Relaxed structures from a DFT study of an Al vacancy near the interface of pseudomorphic Al0.5Ga0.5N on GaN(0001)

They can include metastable forms and reference structures, such as a clean host or a free molecule. Learned potentials proposed many of the starting structures, and made any amorphous part.

A periodic cell (Al39Ga120N160, charge +2, net moment 1 μB), relaxed in r2SCAN:
319
Lattice="12.7344 0 0 0 11.0283 0 0 0 25.6158" pbc="T T T"
N 0.018 1.828 0.731
N 3.199 1.824 0.681
N 6.381 1.825 0.727
N 9.562 1.821 0.686
N 1.606 4.583 0.685
N 4.792 4.59 0.714
N 7.972 4.582 0.684
N 11.16 4.584 0.736
N 0.018 7.34 0.685
N 3.209 7.337 0.708
N 6.38 7.337 0.657
N 9.567 7.34 0.726
N 1.612 10.097 0.725
N 4.797 10.088 0.652
N 7.967 10.092 0.704
N 11.157 10.096 0.684
Ga 4.785 0.895 1.338
Ga 11.151 0.904 1.347
Ga 3.195 3.662 1.343
Ga 9.559 3.658 1.348
Ga 1.606 6.42 1.345
Ga 7.967 6.418 1.342
Ga 0.011 9.177 1.348
Ga 3.21 9.18 1.345
Ga 6.376 9.171 1.337
Ga 9.567 9.183 1.35
Ga 1.612 0.91 1.358
Ga 7.976 0.903 1.351
Ga 0.021 3.667 1.363
Ga 6.385 3.667 1.354
Ga 4.8 6.426 1.355
Ga 11.164 6.425 1.36
N 1.603 0.912 3.306
N 4.782 0.906 3.293
N 7.968 0.909 3.301
N 11.149 0.911 3.299
N 0.012 3.671 3.31
N 3.193 3.668 3.296
N 6.375 3.669 3.303
N 9.556 3.667 3.3
N 1.602 6.426 3.297
N 4.787 6.427 3.302
N 7.963 6.425 3.295
N 11.153 6.428 3.308
N 0.008 9.182 3.3
N 3.197 9.182 3.296
N 6.373 9.179 3.291
N 9.559 9.184 3.3
Ga 0.007 1.83 3.938
Ga 3.194 1.831 3.938
Ga 6.374 1.829 3.932
Ga 9.558 1.83 3.938
Ga 1.603 4.589 3.942
Ga 4.783 4.588 3.938
Ga 7.966 4.589 3.94
Ga 11.149 4.588 3.937
Ga 0.011 7.346 3.941
Ga 3.193 7.345 3.937
Ga 6.376 7.345 3.941
Ga 9.556 7.345 3.934
Ga 1.602 10.1 3.934
Ga 4.785 10.1 3.938
Ga 7.964 10.1 3.935
Ga 11.15 10.102 3.937
N 0.002 1.835 5.893
N 3.187 1.838 5.894
N 6.369 1.837 5.89
N 9.552 1.835 5.893
N 1.596 4.594 5.899
N 4.777 4.595 5.895
N 7.959 4.594 5.896
N 11.144 4.592 5.893
N 0.004 7.349 5.896
N 3.187 7.349 5.895
N 6.368 7.349 5.897
N 9.55 7.349 5.892
N 1.596 10.105 5.892
N 4.778 10.105 5.895
N 7.958 10.105 5.891
N 11.144 10.106 5.892
Ga 1.593 0.917 6.522
Ga 4.778 0.917 6.521
Ga 7.96 0.917 6.522
Ga 11.143 0.916 6.524
Ga 0 3.674 6.524
Ga 3.187 3.675 6.529
Ga 6.367 3.674 6.527
Ga 9.552 3.674 6.524
Ga 1.595 6.433 6.529
Ga 4.777 6.431 6.531
Ga 7.959 6.432 6.529
Ga 11.143 6.43 6.523
Ga 0.001 9.188 6.523
Ga 3.185 9.186 6.528
Ga 6.369 9.186 6.529
Ga 9.552 9.188 6.523
N 1.586 0.922 8.482
N 4.771 0.922 8.48
N 7.954 0.922 8.483
N 11.137 0.921 8.482
N 3.183 3.681 8.492
N 6.359 3.681 8.493
N 9.546 3.679 8.482
N 12.727 3.679 8.486
N 1.589 6.438 8.493
N 4.77 6.435 8.499
N 7.95 6.438 8.491
N 11.136 6.435 8.484
N 3.178 9.188 8.493
N 6.363 9.189 8.491
N 9.546 9.192 8.482
N 12.727 9.193 8.481
Ga 3.179 1.839 9.105
Ga 6.362 1.839 9.11
Ga 9.547 1.843 9.11
Ga 12.726 1.84 9.111
Ga 1.584 4.597 9.108
Ga 4.77 4.6 9.127
Ga 7.957 4.598 9.11
Ga 11.134 4.598 9.114
Ga 3.179 7.352 9.125
Ga 6.361 7.354 9.124
Ga 9.545 7.356 9.111
Ga 12.725 7.357 9.109
Ga 1.581 10.112 9.108
Ga 4.772 10.115 9.106
Ga 7.957 10.112 9.11
Ga 11.136 10.113 9.11
N 3.173 1.844 11.067
N 6.356 1.844 11.074
N 12.718 1.844 11.075
N 9.544 1.851 11.071
N 1.577 4.601 11.071
N 4.764 4.608 11.114
N 7.954 4.604 11.072
N 11.126 4.604 11.081
N 3.174 7.353 11.111
N 6.351 7.357 11.104
N 9.536 7.359 11.075
N 12.717 7.362 11.072
N 1.572 10.116 11.072
N 4.767 10.123 11.066
N 7.952 10.116 11.073
N 11.131 10.117 11.072
Ga 1.577 0.929 11.69
Ga 4.763 0.93 11.701
Ga 7.955 0.928 11.693
Ga 11.127 0.924 11.706
Ga 3.158 3.675 11.693
Ga 6.373 3.677 11.692
Ga 9.538 3.683 11.714
Ga 12.716 3.682 11.695
Ga 1.559 6.435 11.694
Ga 4.767 6.444 11.728
Ga 7.957 6.436 11.704
Ga 11.124 6.443 11.703
Ga 3.17 9.215 11.68
Ga 6.358 9.213 11.697
Ga 9.542 9.196 11.701
Ga 12.716 9.198 11.706
N 7.984 0.953 13.649
N 3.191 9.242 13.641
N 4.73 0.92 13.673
N 11.094 0.912 13.68
N 1.601 0.952 13.651
N 0.009 3.707 13.657
N 3.122 3.659 13.673
N 6.404 3.697 13.661
N 9.5 3.677 13.692
N 1.516 6.422 13.675
N 7.922 6.426 13.678
N 11.142 6.464 13.669
N 6.327 9.208 13.663
N 9.568 9.209 13.663
N 12.683 9.182 13.681
N 4.788 6.467 13.816
Al 3.162 1.837 14.249
Ga 4.762 4.519 14.21
Al 1.563 4.601 14.249
Ga 3.083 7.412 14.2
Al 6.422 7.419 14.222
Al 4.763 10.132 14.247
Ga 6.364 1.832 14.266
Al 9.539 1.855 14.255
Ga 12.712 1.851 14.263
Al 7.952 4.619 14.277
Ga 11.124 4.608 14.274
Ga 9.528 7.363 14.295
Al 12.691 7.368 14.258
Ga 1.56 10.135 14.259
Ga 7.959 10.134 14.271
Al 11.122 10.122 14.257
Al 4.755 6.459 16.141
N 6.333 7.39 16.14
N 4.712 10.11 16.132
N 3.133 1.839 16.151
N 9.507 1.846 16.153
N 0.012 1.873 16.227
N 6.384 1.868 16.229
N 1.543 4.592 16.155
N 4.791 4.612 16.228
N 7.902 4.623 16.197
N 11.154 4.63 16.24
N 12.661 7.344 16.164
N 3.164 7.392 16.216
N 1.598 10.142 16.225
N 7.987 10.149 16.215
N 11.09 10.101 16.157
N 9.515 7.367 16.285
Al 1.574 0.94 16.776
Ga 4.753 0.924 16.792
Al 7.961 0.934 16.79
Ga 11.117 0.929 16.791
Ga 3.152 3.683 16.775
Al 6.367 3.681 16.784
Ga 9.53 3.689 16.803
Al 12.715 3.691 16.792
Ga 1.542 6.438 16.768
Al 11.099 6.446 16.807
Al 3.174 9.224 16.761
Al 9.529 9.21 16.8
Ga 12.702 9.204 16.791
Ga 7.857 6.47 16.874
Ga 6.342 9.241 16.855
N 1.607 0.966 18.676
N 8.029 0.984 18.679
N 0.033 3.72 18.69
N 3.15 3.693 18.75
N 6.416 3.672 18.682
N 1.527 6.429 18.743
N 11.112 6.467 18.707
N 3.2 9.243 18.663
N 9.583 9.223 18.695
N 6.331 9.407 18.71
N 4.704 0.949 18.753
N 11.113 0.915 18.755
N 9.517 3.685 18.767
N 12.692 9.182 18.758
N 7.777 6.433 18.971
Al 3.151 1.828 19.331
Ga 6.39 1.768 19.321
Al 9.559 1.85 19.333
Ga 12.724 1.863 19.333
Al 1.573 4.604 19.341
Ga 11.142 4.612 19.347
Al 12.657 7.368 19.33
Al 4.792 10.133 19.305
Ga 7.949 10.129 19.299
Al 11.127 10.125 19.331
Ga 1.554 10.168 19.327
Ga 4.821 4.309 19.424
Al 7.951 4.531 19.388
Ga 9.521 7.417 19.391
Ga 2.892 7.557 19.41
N 6.48 6.751 19.595
N 6.467 7.131 20.98
N 3.154 1.807 21.217
N 9.539 1.8 21.223
N 1.57 4.566 21.221
N 12.727 7.323 21.216
N 3.255 7.353 21.248
N 4.752 10.068 21.2
N 11.129 10.08 21.221
N 0.045 1.849 21.29
N 6.412 1.83 21.281
N 7.956 4.513 21.255
N 4.82 4.563 21.29
N 11.192 4.605 21.302
N 9.626 7.364 21.324
N 1.642 10.115 21.28
N 8.027 10.116 21.271
Ga 6.402 9.178 21.738
Al 4.816 6.388 21.796
Al 1.603 0.911 21.873
Ga 4.781 0.898 21.864
Al 7.987 0.903 21.864
Ga 11.152 0.9 21.874
Ga 3.155 3.639 21.895
Al 6.414 3.63 21.902
Ga 9.583 3.631 21.892
Al 0.013 3.663 21.877
Ga 1.581 6.399 21.887
Ga 8.058 6.356 21.886
Al 11.183 6.422 21.886
Ga 0.004 9.18 21.874
Al 3.216 9.207 21.872
Al 9.582 9.192 21.879
N 4.851 6.443 23.681
N 6.353 9.12 23.723
N 3.235 9.19 23.744
N 1.646 0.925 23.758
N 4.758 0.877 23.811
N 8.01 0.922 23.753
N 11.128 0.885 23.824
N 3.168 3.643 23.826
N 9.54 3.637 23.835
N 0.058 3.685 23.762
N 6.42 3.674 23.77
N 1.586 6.401 23.818
N 7.95 6.391 23.812
N 11.207 6.439 23.768
N 9.61 9.198 23.762
N 12.72 9.157 23.821
Ga 0.022 1.827 24.405
Al 3.199 1.814 24.41
Ga 6.389 1.813 24.404
Al 9.565 1.814 24.412
Al 1.605 4.577 24.416
Ga 4.803 4.587 24.39
Al 7.979 4.569 24.415
Ga 11.17 4.583 24.412
Al 0.019 7.342 24.414
Ga 3.223 7.339 24.383
Al 6.391 7.331 24.382
Ga 9.585 7.346 24.403
Ga 1.614 10.099 24.401
Al 4.801 10.078 24.371
Ga 7.976 10.086 24.37
Al 11.159 10.097 24.411

A periodic cell (Al39Ga120N160, charge +1, net moment 2 μB), relaxed in r2SCAN:
319
Lattice="12.7344 0 0 0 11.0283 0 0 0 25.6158" pbc="T T T"
N 0.001 1.84 0.732
N 3.181 1.838 0.688
N 6.368 1.839 0.735
N 9.548 1.838 0.688
N 1.589 4.595 0.688
N 4.776 4.596 0.735
N 7.957 4.595 0.687
N 11.144 4.597 0.732
N 3.184 7.354 0.735
N 6.365 7.352 0.68
N 9.552 7.354 0.734
N 12.732 7.352 0.688
N 1.592 10.111 0.734
N 4.772 10.11 0.689
N 7.96 10.111 0.735
N 11.14 10.109 0.688
Ga 11.137 0.917 1.348
Ga 3.175 3.673 1.35
Ga 9.546 3.673 1.349
Ga 1.584 6.43 1.35
Ga 7.952 6.431 1.347
Ga 6.361 9.187 1.347
Ga 12.728 9.188 1.349
Ga 1.595 0.923 1.361
Ga 4.768 0.918 1.35
Ga 7.964 0.924 1.362
Ga 0.004 3.679 1.36
Ga 6.372 3.68 1.362
Ga 4.781 6.438 1.359
Ga 11.148 6.436 1.361
Ga 3.187 9.195 1.362
Ga 9.556 9.194 1.361
N 1.593 0.921 3.31
N 4.772 0.918 3.304
N 7.96 0.92 3.311
N 11.14 0.919 3.302
N 0.001 3.678 3.31
N 3.181 3.676 3.303
N 6.368 3.678 3.31
N 9.548 3.676 3.302
N 1.589 6.433 3.303
N 4.777 6.435 3.309
N 7.955 6.433 3.301
N 11.143 6.435 3.31
N 3.185 9.192 3.311
N 6.364 9.189 3.301
N 9.551 9.192 3.31
N 12.731 9.19 3.303
Ga 3.183 1.839 3.944
Ga 6.365 1.838 3.941
Ga 9.551 1.839 3.944
Ga 12.732 1.838 3.94
Ga 1.591 4.596 3.944
Ga 4.774 4.596 3.94
Ga 7.959 4.596 3.943
Ga 11.141 4.595 3.94
Ga 0 7.353 3.944
Ga 3.182 7.352 3.94
Ga 6.367 7.353 3.944
Ga 9.549 7.352 3.94
Ga 1.59 10.11 3.941
Ga 4.776 10.11 3.944
Ga 7.957 10.109 3.94
Ga 11.143 10.111 3.944
N -0.001 1.838 5.895
N 3.183 1.839 5.897
N 6.366 1.838 5.896
N 9.55 1.839 5.897
N 1.591 4.596 5.897
N 4.774 4.596 5.896
N 7.958 4.596 5.897
N 11.141 4.595 5.895
N -0.001 7.352 5.897
N 3.183 7.352 5.896
N 6.367 7.353 5.897
N 9.549 7.352 5.895
N 1.591 10.109 5.896
N 4.775 10.109 5.897
N 7.958 10.109 5.895
N 11.142 10.11 5.897
Ga 1.59 0.919 6.529
Ga 4.775 0.919 6.529
Ga 7.958 0.919 6.529
Ga 11.142 0.92 6.529
Ga 3.183 3.677 6.529
Ga 6.366 3.676 6.529
Ga 9.55 3.677 6.529
Ga 12.733 3.676 6.529
Ga 1.591 6.434 6.529
Ga 4.774 6.433 6.53
Ga 7.958 6.434 6.53
Ga 11.141 6.433 6.529
Ga -0.001 9.191 6.529
Ga 3.182 9.19 6.529
Ga 6.367 9.19 6.53
Ga 9.549 9.19 6.529
N 1.59 0.919 8.486
N 4.774 0.919 8.485
N 7.958 0.918 8.487
N 11.142 0.919 8.484
N 3.183 3.676 8.485
N 6.366 3.676 8.488
N 9.55 3.676 8.485
N 12.733 3.676 8.486
N 1.591 6.433 8.485
N 4.774 6.433 8.488
N 7.958 6.433 8.486
N 11.141 6.433 8.487
N -0.001 9.19 8.484
N 3.182 9.19 8.488
N 6.366 9.19 8.486
N 9.549 9.19 8.488
Ga 3.183 1.838 9.114
Ga 6.365 1.837 9.116
Ga 9.551 1.838 9.114
Ga 12.732 1.838 9.117
Ga 1.591 4.595 9.114
Ga 4.773 4.595 9.118
Ga 7.96 4.596 9.115
Ga 11.141 4.594 9.117
Ga 0 7.353 9.114
Ga 3.182 7.351 9.118
Ga 6.367 7.353 9.116
Ga 9.549 7.351 9.117
Ga 1.589 10.109 9.116
Ga 4.776 10.11 9.115
Ga 7.957 10.108 9.118
Ga 11.143 10.11 9.114
N 3.184 1.838 11.072
N 6.364 1.836 11.076
N 9.553 1.839 11.072
N 12.731 1.837 11.078
N 1.592 4.596 11.071
N 4.771 4.594 11.08
N 7.961 4.596 11.074
N 11.14 4.593 11.077
N 3.181 7.35 11.08
N 0.001 7.354 11.071
N 6.368 7.353 11.076
N 9.547 7.35 11.079
N 1.588 10.108 11.076
N 4.777 10.11 11.074
N 7.955 10.108 11.079
N 11.145 10.111 11.071
Ga 1.591 0.92 11.7
Ga 4.772 0.919 11.709
Ga 7.96 0.921 11.698
Ga 11.14 0.918 11.71
Ga 0 3.676 11.7
Ga 3.178 3.674 11.708
Ga 6.368 3.675 11.696
Ga 9.55 3.674 11.709
Ga 1.587 6.431 11.707
Ga 4.776 6.434 11.701
Ga 7.957 6.431 11.71
Ga 11.145 6.433 11.697
Ga 3.182 9.192 11.696
Ga 6.364 9.189 11.71
Ga 9.553 9.192 11.696
Ga 12.732 9.189 11.709
N 1.621 0.937 13.657
N 4.743 0.902 13.679
N 7.99 0.939 13.655
N 11.112 0.901 13.68
N 0.031 3.695 13.657
N 3.149 3.656 13.678
N 6.399 3.69 13.652
N 9.521 3.657 13.678
N 1.558 6.414 13.677
N 7.928 6.415 13.686
N 4.807 6.451 13.665
N 11.176 6.45 13.654
N 3.212 9.211 13.652
N 6.336 9.171 13.687
N 9.585 9.21 13.652
N 12.703 9.172 13.68
Al 7.96 4.588 14.248
Al 6.369 7.352 14.248
Al 4.77 10.112 14.248
Ga 0 1.84 14.268
Al 3.181 1.837 14.255
Ga 6.368 1.836 14.267
Al 9.553 1.838 14.255
Al 1.59 4.595 14.256
Ga 4.775 4.586 14.254
Ga 11.144 4.595 14.267
Al 0 7.353 14.254
Ga 3.176 7.357 14.254
Ga 9.559 7.356 14.257
Ga 1.59 10.112 14.267
Ga 7.966 10.113 14.258
Al 11.145 10.111 14.255
N 7.924 4.567 16.146
N 4.736 10.091 16.148
N 3.148 1.819 16.154
N 9.52 1.817 16.154
N 0.029 1.857 16.232
N 6.396 1.851 16.234
N 1.559 4.578 16.157
N 4.806 4.603 16.218
N 11.171 4.613 16.232
N 6.338 7.334 16.177
N 12.702 7.335 16.153
N 3.206 7.376 16.216
N 9.587 7.375 16.219
N 1.62 10.128 16.232
N 7.996 10.127 16.221
N 11.112 10.092 16.155
Al 4.769 6.43 16.732
Al 1.593 0.922 16.791
Ga 4.762 0.916 16.791
Al 7.966 0.922 16.788
Ga 11.138 0.915 16.795
Al 0.004 3.679 16.793
Ga 3.173 3.669 16.791
Al 6.371 3.674 16.787
Ga 9.546 3.667 16.791
Ga 1.581 6.43 16.791
Ga 7.96 6.425 16.754
Al 11.15 6.436 16.787
Al 3.183 9.194 16.788
Ga 6.361 9.191 16.756
Al 9.56 9.195 16.784
Ga 12.727 9.186 16.794
N 4.558 6.309 18.611
N 1.621 0.939 18.69
N 8.003 0.954 18.689
N 0.036 3.697 18.69
N 6.401 3.688 18.691
N 8.198 6.26 18.672
N 11.195 6.452 18.686
N 3.208 9.214 18.691
N 9.596 9.216 18.688
N 6.336 9.472 18.678
N 4.729 0.92 18.759
N 11.117 0.897 18.759
N 3.139 3.649 18.758
N 9.537 3.639 18.757
N 1.545 6.416 18.758
N 12.702 9.172 18.76
Ga 0.007 1.846 19.333
Al 3.16 1.838 19.334
Ga 6.372 1.829 19.336
Al 9.565 1.828 19.335
Al 1.582 4.595 19.331
Ga 11.156 4.599 19.332
Al 12.731 7.356 19.334
Ga 1.583 10.121 19.336
Al 11.152 10.113 19.333
Ga 4.782 4.54 19.359
Al 7.964 4.512 19.356
Ga 3.139 7.387 19.359
Ga 9.615 7.388 19.353
Al 4.704 10.149 19.359
Ga 8.023 10.143 19.355
N 3.142 1.816 21.226
N 9.519 1.817 21.225
N 1.554 4.576 21.224
N 7.922 4.563 21.232
N 12.697 7.335 21.225
N 4.728 10.094 21.234
N 11.107 10.089 21.225
N 0.03 1.857 21.295
N 6.397 1.855 21.296
N 4.802 4.602 21.303
N 11.173 4.615 21.294
N 3.202 7.374 21.303
N 9.591 7.376 21.299
N 1.621 10.127 21.296
N 7.999 10.135 21.301
N 6.332 7.337 21.479
Al 1.59 0.921 21.874
Ga 4.76 0.926 21.879
Al 7.968 0.933 21.877
Ga 11.137 0.913 21.873
Al 0.003 3.678 21.87
Ga 3.159 3.663 21.877
Al 6.369 3.674 21.885
Ga 9.554 3.664 21.877
Ga 1.567 6.424 21.877
Al 4.725 6.406 21.885
Ga 7.993 6.405 21.87
Al 11.156 6.434 21.876
Al 3.179 9.196 21.886
Ga 6.359 9.237 21.875
Al 9.562 9.197 21.884
Ga 12.724 9.187 21.875
N 1.626 0.94 23.764
N 4.738 0.902 23.829
N 7.995 0.943 23.765
N 11.108 0.899 23.827
N 0.035 3.698 23.762
N 3.146 3.656 23.828
N 6.402 3.696 23.77
N 9.517 3.656 23.827
N 1.554 6.414 23.829
N 4.801 6.449 23.772
N 7.931 6.41 23.829
N 11.179 6.455 23.765
N 3.216 9.213 23.771
N 6.332 9.181 23.833
N 9.587 9.213 23.769
N 12.699 9.171 23.828
Ga 0.004 1.843 24.401
Al 3.176 1.836 24.412
Ga 6.372 1.839 24.407
Al 9.55 1.836 24.411
Al 1.585 4.593 24.411
Ga 4.778 4.589 24.409
Al 7.957 4.587 24.412
Ga 11.149 4.598 24.403
Ga 3.178 7.36 24.409
Al 6.363 7.352 24.4
Ga 9.562 7.358 24.406
Al 12.729 7.352 24.412
Ga 1.592 10.116 24.405
Al 4.765 10.113 24.414
Ga 7.97 10.118 24.408
Al 11.141 10.11 24.412

A periodic cell (Al39Ga120N160, charge -1), relaxed in r2SCAN:
319
Lattice="12.7344 0 0 0 11.0283 0 0 0 25.6158" pbc="T T T"
N 0.002 1.839 0.732
N 3.181 1.836 0.686
N 6.369 1.837 0.731
N 9.55 1.835 0.686
N 1.59 4.593 0.686
N 4.777 4.593 0.731
N 7.958 4.589 0.685
N 11.145 4.595 0.732
N 6.366 7.35 0.66
N -0.001 7.351 0.687
N 3.184 7.353 0.732
N 9.556 7.353 0.732
N 1.593 10.11 0.733
N 4.772 10.109 0.683
N 7.963 10.11 0.729
N 11.142 10.108 0.688
Ga 4.77 0.915 1.335
Ga 7.964 0.92 1.348
Ga 11.138 0.915 1.338
Ga 3.178 3.672 1.336
Ga 6.373 3.677 1.347
Ga 9.546 3.672 1.336
Ga 1.587 6.429 1.337
Ga 4.786 6.438 1.337
Ga 7.95 6.431 1.323
Ga 11.148 6.435 1.349
Ga 3.189 9.193 1.347
Ga 6.362 9.181 1.323
Ga 9.556 9.192 1.347
Ga 12.729 9.186 1.338
Ga 1.597 0.922 1.35
Ga 0.005 3.679 1.35
N 1.593 0.92 3.307
N 4.773 0.917 3.297
N 7.961 0.919 3.305
N 11.141 0.917 3.299
N 0.002 3.676 3.307
N 3.181 3.675 3.298
N 6.369 3.676 3.304
N 9.549 3.674 3.298
N 1.59 6.431 3.299
N 4.778 6.434 3.298
N 7.956 6.432 3.29
N 11.145 6.433 3.306
N 3.185 9.191 3.305
N 6.365 9.187 3.29
N 9.553 9.191 3.305
N 12.732 9.188 3.3
Ga -0.001 1.837 3.933
Ga 3.185 1.838 3.935
Ga 6.366 1.837 3.93
Ga 9.551 1.838 3.935
Ga 1.593 4.595 3.936
Ga 4.775 4.596 3.928
Ga 7.96 4.597 3.931
Ga 11.141 4.594 3.932
Ga 0.001 7.352 3.936
Ga 3.185 7.351 3.928
Ga 6.368 7.352 3.93
Ga 9.548 7.35 3.928
Ga 1.591 10.108 3.932
Ga 4.778 10.108 3.931
Ga 7.956 10.107 3.928
Ga 11.143 10.109 3.936
N -0.001 1.838 5.891
N 3.183 1.838 5.892
N 6.366 1.838 5.889
N 9.55 1.838 5.892
N 1.591 4.595 5.893
N 4.774 4.595 5.888
N 7.959 4.595 5.889
N 11.142 4.594 5.89
N 0 7.352 5.892
N 3.183 7.351 5.888
N 6.367 7.352 5.888
N 9.55 7.351 5.888
N 1.591 10.109 5.89
N 4.776 10.109 5.889
N 7.958 10.108 5.887
N 11.142 10.109 5.892
Ga 1.591 0.919 6.526
Ga 4.775 0.918 6.524
Ga 7.958 0.918 6.524
Ga 11.142 0.919 6.526
Ga 3.184 3.676 6.525
Ga 6.366 3.676 6.524
Ga 9.55 3.676 6.525
Ga 12.733 3.676 6.526
Ga 1.592 6.433 6.525
Ga 4.775 6.433 6.524
Ga 7.958 6.433 6.524
Ga 11.141 6.433 6.525
Ga -0.001 9.19 6.525
Ga 3.183 9.189 6.524
Ga 6.367 9.19 6.524
Ga 9.549 9.189 6.524
N 1.59 0.919 8.482
N 4.774 0.919 8.478
N 7.957 0.918 8.481
N 11.141 0.919 8.48
N 3.183 3.676 8.479
N 6.365 3.676 8.48
N 9.549 3.676 8.479
N 12.732 3.676 8.482
N 1.591 6.433 8.479
N 4.774 6.433 8.48
N 7.958 6.433 8.478
N 11.141 6.433 8.482
N 3.182 9.19 8.481
N 6.366 9.19 8.478
N 9.549 9.19 8.481
N 12.733 9.19 8.479
Ga 3.184 1.839 9.117
Ga 6.365 1.837 9.118
Ga 9.55 1.839 9.117
Ga 12.732 1.838 9.121
Ga 1.591 4.596 9.117
Ga 4.773 4.595 9.119
Ga 7.959 4.596 9.117
Ga 11.14 4.594 9.12
Ga -0.001 7.353 9.117
Ga 3.182 7.351 9.119
Ga 6.367 7.353 9.116
Ga 9.548 7.351 9.119
Ga 1.589 10.109 9.118
Ga 4.776 10.11 9.116
Ga 7.956 10.108 9.119
Ga 11.142 10.11 9.117
N 3.184 1.839 11.068
N 6.363 1.836 11.071
N 9.551 1.84 11.069
N 12.73 1.838 11.076
N 1.591 4.596 11.068
N 4.771 4.594 11.074
N 7.96 4.597 11.068
N 11.138 4.594 11.075
N 0 7.354 11.068
N 3.18 7.35 11.073
N 6.368 7.353 11.066
N 9.546 7.35 11.073
N 1.586 10.109 11.072
N 4.777 10.111 11.067
N 7.954 10.108 11.073
N 11.143 10.111 11.068
Ga 1.591 0.92 11.708
Ga 4.772 0.918 11.718
Ga 7.958 0.92 11.708
Ga 11.138 0.918 11.719
Ga -0.001 3.678 11.71
Ga 3.179 3.675 11.718
Ga 6.367 3.676 11.706
Ga 9.547 3.675 11.72
Ga 1.588 6.432 11.717
Ga 4.777 6.435 11.709
Ga 7.954 6.433 11.72
Ga 11.141 6.434 11.709
Ga 3.183 9.193 11.704
Ga 6.364 9.188 11.72
Ga 9.55 9.191 11.706
Ga 12.73 9.19 11.718
N 3.211 9.212 13.647
N 1.621 0.939 13.657
N 4.742 0.903 13.678
N 7.988 0.939 13.655
N 11.11 0.902 13.681
N 0.029 3.697 13.659
N 3.149 3.659 13.678
N 6.398 3.692 13.651
N 9.518 3.659 13.68
N 1.557 6.415 13.677
N 7.925 6.416 13.679
N 4.807 6.453 13.656
N 11.172 6.452 13.655
N 6.334 9.171 13.678
N 9.582 9.21 13.651
N 12.701 9.173 13.679
Ga -0.001 1.841 14.283
Al 3.183 1.84 14.271
Ga 6.367 1.838 14.286
Al 9.547 1.839 14.27
Al 1.591 4.598 14.271
Ga 4.777 4.595 14.279
Al 7.955 4.596 14.271
Ga 11.14 4.598 14.286
Ga 3.182 7.357 14.276
Al 6.368 7.353 14.278
Ga 9.549 7.355 14.285
Al 12.732 7.353 14.268
Ga 1.592 10.111 14.282
Al 4.773 10.109 14.268
Ga 7.959 10.109 14.283
Al 11.14 10.109 14.268
N 4.73 10.091 16.148
N 3.146 1.821 16.16
N 6.394 1.849 16.239
N 9.516 1.819 16.16
N 0.027 1.86 16.237
N 1.558 4.581 16.163
N 4.807 4.604 16.222
N 7.92 4.57 16.153
N 11.168 4.615 16.24
N 6.334 7.334 16.17
N 12.699 7.335 16.158
N 3.204 7.381 16.218
N 9.582 7.377 16.227
N 1.616 10.131 16.235
N 7.996 10.126 16.224
N 11.111 10.093 16.16
Al 1.595 0.925 16.806
Ga 4.762 0.906 16.817
Al 7.962 0.914 16.811
Ga 11.131 0.916 16.81
Al 0.003 3.685 16.808
Ga 3.18 3.677 16.818
Al 6.371 3.678 16.808
Ga 9.532 3.674 16.817
Ga 1.588 6.436 16.816
Al 4.775 6.439 16.814
Al 11.141 6.441 16.809
Al 3.187 9.196 16.804
Ga 6.354 9.178 16.843
Al 9.552 9.192 16.805
Ga 12.724 9.186 16.81
Ga 7.939 6.434 16.85
N 4.592 6.338 18.636
N 1.616 0.938 18.699
N 8.011 0.959 18.701
N 0.034 3.697 18.701
N 6.401 3.687 18.701
N 8.156 6.28 18.721
N 11.207 6.456 18.7
N 3.204 9.22 18.698
N 9.595 9.214 18.698
N 6.325 9.429 18.707
N 4.714 0.931 18.772
N 11.119 0.894 18.77
N 3.131 3.643 18.771
N 9.538 3.628 18.772
N 1.534 6.421 18.77
N 12.701 9.176 18.77
Ga 0.005 1.846 19.338
Al 3.161 1.842 19.342
Ga 6.37 1.833 19.332
Al 9.558 1.823 19.345
Al 1.587 4.601 19.334
Ga 4.788 4.604 19.343
Al 7.962 4.566 19.349
Ga 11.145 4.605 19.333
Ga 3.197 7.368 19.346
Ga 9.56 7.362 19.346
Al 12.731 7.359 19.344
Ga 1.595 10.116 19.339
Al 4.753 10.126 19.341
Ga 7.965 10.106 19.339
Al 11.138 10.104 19.339
N 3.14 1.817 21.238
N 9.523 1.813 21.238
N 1.555 4.577 21.232
N 7.929 4.555 21.243
N 12.701 7.336 21.238
N 4.729 10.096 21.238
N 11.11 10.088 21.235
N 0.031 1.857 21.304
N 6.398 1.851 21.302
N 4.803 4.599 21.308
N 11.176 4.614 21.302
N 3.205 7.375 21.31
N 9.599 7.374 21.309
N 1.62 10.129 21.305
N 8.002 10.133 21.305
N 6.345 7.325 21.465
Ga 7.961 6.423 21.837
Ga 6.362 9.185 21.827
Al 1.593 0.921 21.871
Ga 4.764 0.915 21.865
Al 7.965 0.92 21.866
Ga 11.136 0.911 21.87
Al 0.005 3.68 21.866
Ga 3.172 3.67 21.865
Al 6.371 3.675 21.869
Ga 9.547 3.667 21.869
Ga 1.583 6.43 21.867
Al 4.772 6.427 21.85
Al 11.151 6.436 21.87
Al 3.188 9.192 21.872
Al 9.555 9.191 21.87
Ga 12.726 9.186 21.87
N 1.625 0.938 23.769
N 4.738 0.903 23.831
N 7.997 0.943 23.767
N 11.111 0.896 23.833
N 0.037 3.695 23.766
N 3.144 3.653 23.831
N 6.404 3.694 23.769
N 9.523 3.651 23.833
N 1.554 6.412 23.832
N 4.792 6.441 23.773
N 7.946 6.401 23.838
N 11.184 6.452 23.769
N 3.217 9.212 23.77
N 6.334 9.188 23.831
N 9.59 9.211 23.77
N 12.7 9.169 23.834
Al 6.367 7.349 24.348
Ga 0.005 1.841 24.392
Al 3.179 1.836 24.4
Ga 6.372 1.839 24.389
Al 9.55 1.834 24.4
Al 1.589 4.593 24.399
Ga 4.778 4.592 24.389
Al 7.961 4.589 24.397
Ga 11.149 4.597 24.391
Al 12.732 7.349 24.401
Ga 3.185 7.354 24.39
Ga 9.559 7.352 24.389
Ga 1.597 10.111 24.393
Al 4.773 10.11 24.395
Ga 7.963 10.113 24.385
Al 11.141 10.106 24.402
